Computed values

r2SCAN meta-GGA run on kotoite-type Cd₃(BO₃)₂ finished: formation enthalpy = -1.92 eV/atom
r2SCAN meta-GGA run on TmCoGa₃ (Pnma) finished: formation enthalpy = -0.50 eV/atom